DFT results

| compound | space group | theory | result |
|---|---|---|---|
| ZnRh₂Ta | No. 225 | DFT-r2SCAN | states at Fermi level with spin-orbit coupling 0.74 per eV per atom; cohesive energy with spin-orbit coupling 5.48 eV/atom |
| HfEuO₃ | No. 74 | DFT-r2SCAN | net magnetic moment 1.40 μB per atom |
| MgPdPt4As | P4/mmm | DFT-r2SCAN | shear modulus 72.8 GPa; Young's modulus 194 GPa; Poisson ratio 0.33; density 14.8 g/cm³; hydrostatic bulk modulus 191 GPa; universal anisotropy index 0.44 |
| Pd8Sn2Bi | Immm | DFT-r2SCAN | colour CIELAB (L*) 82; colour CIELAB (a*) -1; colour CIELAB (b*) 7; colour CIELAB (C*) 7 |